Calculated properties

r²SCAN gives an O atom (bonded to 1 In and 2 Ga; 3.15 Å from the defect) at an O vacancy holding one H (charge +1; as H on metal; the missing O was bonded to 2 Ga and 1 Zn; nearest metals Ga at 1.7 Å, Zn at 1.8 Å, Ga at 2.1 Å, Zn at 3.6 Å and In at 3.6 Å) in amorphous InGaZnO4 (cooled at 3 K/ps) (remark: not checked against measurements; a learned potential made the glass; includes a lasting rearrangement of the glass; without the cell's charged background, about 0.2 eV higher per unit of positive charge; with the core hole its sign may differ) an initial-state O 1s core-level shift (CLS) from the mean O binding energy in the defect-free film of 0.10 eV and an initial-state ΔBE(O 1s) vs. the same atom without the defect of -0.01 eV.